When CaGe3La (No. 63) is calculated with r2SCAN meta-GGA, the ε′(633 nm) is -2.9 and the imaginary relative permittivity (2nk) at 633 nm is 14.